Simulation summary

- Co21Si2C6 (space group Fm-3m): GGA-PBEsol ρ 8.70 g/cm³, energy relative to competing phases 26 meV/atom, electronic DOS g(EF) 0.59 per eV per atom